Calculated properties

Formula	Symmetry	Case	Method	Remark	Result
CoIn6	P4/mmm	Ga substituting for In (site 1 of 3), 1 in 24	LDA (VWN)	-	mean density of states in a window of roughly ±0.4 eV centred on E_F 0.615 states/eV per atom
Cs₂KIrH₆ (cesium potassium iridium hydride)	Fm-3m, #225	(110) surface plane, 6.2 Å slab	DFT-LDA	-	E_vac − E_VBM 3.31 eV
Y-In-Al compound Y₅InAl₄	P4/mmm, #123	(110) surface plane, 7.6 Å slab	HSE06 hybrid DFT	-	mean density of states in a window of roughly ±0.2 eV centred on E_F 0.706 states/eV per atom
MgHf12Al3	P4/mmm	neutral H interstitial, 32-atom cell	r2SCAN meta-GGA	-	maximum atomic displacement in the host lattice 0.019 Å
Ni-Cu-Al compound NiCu₄Al₂	Cm, #8	(010) surface plane, 5.4 Å slab	DFT (PBEsol)	-	work function φ 4.47 eV
Ti₆BSb₂	P-62m, #189	Mo_Ti defect (14-fold site), substituted fraction x = 1/18	DFT (PBEsol)	-	mean density of states in a window of roughly ±0.4 eV centred on E_F 0.810 states/eV per atom
Mg-Y-Au compound Mg₂YAu₂	I4/mmm, #139	(100) surface plane, 4.0 Å slab	DFT (PBEsol)	-	mean density of states in a window of roughly ±0.2 eV centred on E_F 0.842 states/eV per atom
BaMoO4	P21/m	-	r2SCAN meta-GGA	-	direction-averaged hole mass m_h (harmonic mean) 3.165 m₀
In2Au2Sn	P21/m	(010) surface, 7.1 Å film	BEEF-vdW	-	mean density of states in a window of roughly ±0.2 eV centred on E_F 0.539 states/eV per atom
MgCrO₃ (magnesium chromium oxide)	R-3, #148	-	DFT (PBEsol)	-	shear sound speed (polycrystalline) 4.268 km/s; Debye characteristic temperature from elastic data 666.0 K
Pt7Ni4	P-1	(100) surface, 9.1 Å film	DFT (PBEsol)	-	theoretical E_g 0.00 eV
MoWCoNi₂Si₄	Cm, #8	-	LAK	-	mean density of states in a window of roughly ±0.4 eV centred on E_F 0.435 states/eV per atom
La₂Pd₆P (lanthanum palladium phosphide)	-	(0001) thin film, ca. 11 Å thick, in the ordered crystal's own setting, outermost Pd sites occupied by Pt	HSE06 hybrid DFT	doubtful: this k-mesh is coarse for a metal	work function φ 4.32 eV
Ti-Nb-Mo-Al compound TiNb₂Mo₄Al	R-3m, #166	(10-10) surface plane, 5.2 Å slab	r2SCAN meta-GGA	-	mean density of states in a window of roughly ±0.2 eV centred on E_F 1.024 states/eV per atom
Zr3Cu4Si4	C2/m	Hf substituting for Zr (12-fold site), 1 in 9	WC	doubtful: it includes the strain energy of another functional's geometry	substitution energy E_sub 0.25 eV
In₂Ga₂AlN₅ (indium gallium aluminum nitride)	Cm, #8	C_N defect (next to 2 Ga and 2 In), substituted fraction x = 1/25	HSE06 hybrid DFT	-	a 10.95 Å; cell length b 3.272 Å; unit-cell parameter c 8.129 Å; ⟨d⟩ from the doped site to its 4 NNs 2.074 Å; lattice volume change on a per-atom basis 0.424 %
Ru-Co-Ir compound Ru₄CoIr₇	C2, #5	-	DFT (PBEsol)	-	enthalpy of formation -0.01 eV per atom
Ca₂SbAt	R-3m, #166	Heᵢ⁰ defect, 28-atom simulation cell, with respect to the elemental phases	PET-MAD-S 1.6 (machine-learned potential)	-	defect formation energy 0.53 eV
CoTeBr	Pmmn, #59	nanosheet, 2 monolayers	MVS	-	net magnetic moment μ 0.06 μB per atom
Ca-La-Pd compound CaLa₂Pd	Pnma, #62	-	PET-OMAD-S (machine-learned potential)	-	K_0 31 GPa
HfTi4N5	I4/mmm	Ta substituting for Hf, 1 in 5	TM	doubtful: it includes the strain energy of another functional's geometry	substitution energy E_sub 1.43 eV
InAlPSb	Pmc21	Si substituting for Sb, 1 in 8	DFT (PBEsol)	-	theoretical largest gap near E_F 0.244 eV; theoretical E_gap (HOMO-LUMO) 0.000 eV
KAcCl₄ (potassium actinium chloride)	Fd-3m, #227	-	HSE06 hybrid DFT	-	a 14.49 Å; D_calc 3.565 g/cm³; average nearest-neighbor distance 3.025 Å; mean interatomic distance between potassium and its 8 nearest neighbouring atoms 3.277 Å
Ca-Mg-Ni-In compound CaMgNi₂In₄	Amm2, #38	-	r2SCAN+rVV10	-	mean density of states in a window of roughly ±0.2 eV centred on E_F 0.398 states/eV per atom